First-principles data

Q: What does r2SCAN give for BaPbF6 (R-3m)?
A: The formation energy per atom is -2.95 eV atom⁻¹.

Q: What does r2SCAN+rVV10 give for tetragonal ordered Ag2Se0.5S0.5 (I4_1md) (remark: has imaginary modes; without LO-TO splitting)?
A: The top zone-centre optical mode is 359 cm⁻¹.

Q: What does HSE06 + spin-orbit coupling give for hole transport in hexagonal La3MgAlS7 (P6_3)?
A: The S (600 K, doping 1e+18 cm⁻³) is 641 μV/K, the S (600 K, doping 1e+19 cm⁻³) is 444 μV/K, the S (600 K, doping 1e+20 cm⁻³) is 254 μV/K and the S (600 K, doping 1e+21 cm⁻³) is 98 μV/K.

Q: What does PBEsol + spin-orbit coupling give for hexagonal Ni2HfSb (P6_3/mmc)?
A: The ⟨v_F²⟩^(1/2) is 0.30 ×10⁶ m/s, the ω_log is 14 meV, the Allen–Dynes root-mean-square phonon frequency ω_2 is 16 meV, the Eliashberg function moment 2∫ω α²F(ω) dω is 110 meV², the phonon energy at which the cumulative electron-phonon coupling λ(ω) reaches half its total is 13 meV and the energy of the highest-frequency phonon mode is 31 meV.